DFT results

formula  symmetry  functional  theoretical band gap [eV]
cesium silver tantalum sulfide (CsAg2TaS4)  #121  DD-r2SCANH with spin-orbit coupling  2.08